We ran DFT (LDA) on Mo substituting for Ti in HfTi2N3 (space group P-3m1) (25% Mo) and found that its electronic DOS in a window of about ±0.4 eV centered on the Fermi energy is 0.447 states/eV per atom. We ran revTPSS on B2 RuAl and found that its electronic DOS in a window of about ±0.4 eV centered on the Fermi energy is 0.728 states/eV per atom. We ran DFT-r2SCAN on In on the Sn site (In_Sn) (site 1 of 2) in triclinic Sn2Si3C2Ge3 (space group P1) (1 in every 6 substituted) and found that its electronic DOS in a window of about ±0.4 eV centered on the Fermi energy is 0.087 states/eV per atom. We ran DFT (LDA) on C substituting for N (site 1 of 6) in Ga3AlN3As (space group P3m1) (16.7% C) and found that its electronic DOS in a window of about ±0.4 eV centered on the Fermi energy is 0.126 states/eV per atom. When Zn substituting for Si (next to 2 Co, 3 Ni, 1 Pt and 2 Si) in CoPtNi2Si4 (space group P21/m) (12.5% Zn) is calculated with DFT-r2SCAN, the electronic DOS in a window of about ±0.4 eV centered on the Fermi energy is 0.296 states/eV per atom. We ran vdW-DF-C09 on Cu on the Ni site (Cu_Ni) in CrB-type NiB (x_Cu = 12.5%) and found that its electronic DOS in a window of about ±0.4 eV centered on the Fermi energy is 0.363 states/eV per atom. We ran DFT-PBE on a substitutional rubidium impurity at the potassium site in tetragonal potassium manganese phosphide KMnP (space group P4/nmm) (12.5% Rb-doped, under -1.5% (001) epitaxial strain) (remark: not the ground state) and found that its electronic DOS in a window of about ±0.4 eV centered on the Fermi energy is 0.690 states/eV per atom, its spin polarization near the Fermi level is -35.31 %, its total spin moment per cell is 13.04 Bohr magnetons and its maximum atom-resolved spin moment is 1.726 Bohr magnetons. When tetragonal YSc2N3 (space group I4/mmm) is calculated with DFT (LDA), the electronic DOS in a window of about ±0.4 eV centered on the Fermi energy is 0.046 states/eV per atom. When Ag on the Ni site (Ag_Ni) in B19′ NiTi (8.33% Ag-doped, under -1.5% (010) epitaxial strain) is calculated with DFT-r2SCAN, the electronic DOS in a window of about ±0.4 eV centered on the Fermi energy is 0.780 states/eV per atom. We ran DFT (LDA) on B substituting for C (site 1 of 3) in Hf3Nb3C5 (space group Cm) (20% B) and found that its electronic DOS in a window of about ±0.4 eV centered on the Fermi energy is 0.346 states/eV per atom. We ran DFT-PBEsol on trigonal ZrMoN2 (space group P3m1) (biaxially strained by -0.5% in the ordered crystal's own (0001) plane) and found that its electronic DOS in a window of about ±0.4 eV centered on the Fermi energy is 0.488 states/eV per atom. When C on the N site (C_N) (next to 2 Hf and 4 Ti) in orthorhombic ordered Hf0.5Ti1.5N (space group Pmn2_1) (x_C = 12.5%) is calculated with DFT-PBEsol, the electronic DOS in a window of about ±0.4 eV centered on the Fermi energy is 0.519 states/eV per atom. We ran DFT-PBEsol on a neutral Si-on-Ni antisite (Si_Ni) (next to 2 Co, 4 Ge, 2 Ni and 2 Si) in monoclinic CoNi3SiGe3 (space group Pm) (32-atom simulation cell) and found that its electronic DOS in a window of about ±0.4 eV centered on the Fermi energy is 0.365 states/eV per atom. When a neutral Ge self-interstitial (Ge_i) in tetragonal GeAs (space group I4mm) (32-atom simulation cell) is calculated with DFT-PBEsol, the electronic DOS in a window of about ±0.4 eV centered on the Fermi energy is 0.306 states/eV per atom. We ran PBE+D3(BJ) on 4Hb-TaSe2 (space group P63/mmc) and found that its electronic DOS in a window of about ±0.4 eV centered on the Fermi energy is 0.535 states/eV per atom. We ran DFT (LDA) on NbSn2S6 (space group P-3m1) and found that its electronic DOS in a window of about ±0.4 eV centered on the Fermi energy is 0.259 states/eV per atom. We ran DFT-r2SCAN on monoclinic ZrMoTe4 (space group P2_1/m) and found that its electronic DOS in a window of about ±0.4 eV centered on the Fermi energy is 0.365 states/eV per atom. When Ga on the Si site (Ga_Si) (site 1 of 2) in monoclinic ordered Pt2Ge0.25Si0.75 (space group C2/m) (x_Ga = 16.7%) is calculated with WC, the electronic DOS in a window of about ±0.4 eV centered on the Fermi energy is 0.296 states/eV per atom. We ran DFT-r2SCAN on a neutral W vacancy (V_W) in hexagonal WP (space group P-6m2) (36-atom simulation cell) and found that its electronic DOS in a window of about ±0.4 eV centered on the Fermi energy is 0.372 states/eV per atom. When a neutral Nb-on-Ta antisite (Nb_Ta) in tetragonal ordered Ta0.5Nb0.5Al3 (space group P4/mmm) (32-atom simulation cell) is calculated with DFT-PBE, the electronic DOS in a window of about ±0.4 eV centered on the Fermi energy is 0.166 states/eV per atom. We ran DFT-r2SCAN on orthorhombic CaZnCu4O6 (space group Pmm2) and found that its electronic DOS in a window of about ±0.4 eV centered on the Fermi energy is 0.323 states/eV per atom. We ran DFT-PBE on a neutral N self-interstitial (N_i) in hexagonal WTaN2 (space group P-6m2) (36-atom simulation cell) and found that its electronic DOS in a window of about ±0.4 eV centered on the Fermi energy is 0.350 states/eV per atom. When trigonal NbSn3S8 (space group P-3m1) is calculated with PBE+D3(BJ) (remark: doubtful), the electronic DOS in a window of about ±0.4 eV centered on the Fermi energy is 0.280 states/eV per atom. We ran DFT-PBE on a substitutional Ru impurity (Ru_Ni) in fcc Ni (1 in every 27 substituted) and found that its electronic DOS in a window of about ±0.4 eV centered on the Fermi energy is 1.512 states/eV per atom, its spin polarization near the Fermi level is -59.14 % and its maximum atom-resolved spin moment is 1.105 Bohr magnetons. We ran r2SCAN+D3(BJ) on In substituting for Ag in hcp Ag (space group P63/mmc) (6.25% In) and found that its electronic DOS in a window of about ±0.4 eV centered on the Fermi energy is 0.249 states/eV per atom. When Sb on the Se site (Sb_Se) (site 1 of 4) in monoclinic NbMo3S4Se4 (space group Pm) (x_Sb = 12.5%) is calculated with rev-vdW-DF2, the electronic DOS in a window of about ±0.4 eV centered on the Fermi energy is 0.280 states/eV per atom. We ran DFT-PBEsol on orthorhombic YIrAl (space group Imma) and found that its electronic DOS in a window of about ±0.4 eV centered on the Fermi energy is 0.625 states/eV per atom, its Voigt–Reuss–Hill shear modulus is 64.97 GPa and its Young's modulus (Voigt–Reuss–Hill average) is 169.4 GPa. When trigonal SnGe2 (space group P3m1) is calculated with DFT-PBE, the electronic DOS in a window of about ±0.4 eV centered on the Fermi energy is 0.096 states/eV per atom. We ran rev-vdW-DF2 on a neutral Ge self-interstitial (Ge_i) in trigonal ordered Sn0.5Ge0.5 (space group P-3m1) (36-atom simulation cell) and found that its electronic DOS in a window of about ±0.4 eV centered on the Fermi energy is 0.453 states/eV per atom. When tetragonal ordered Hf0.5Ti0.5N (space group P4/mmm) is calculated with SCAN, the electronic DOS in a window of about ±0.4 eV centered on the Fermi energy is 0.390 states/eV per atom. When SrRuO3 (space group Pnma) is calculated with PBE+rVV10L, the electronic DOS in a window of about ±0.4 eV centered on the Fermi energy is 0.836 states/eV per atom. We ran rev-vdW-DF2 on P substituting for S (site 1 of 3) in Pt4S3Se5 (space group P3m1) (1 in 9) and found that its electronic DOS in a window of about ±0.4 eV centered on the Fermi energy is 0.203 states/eV per atom.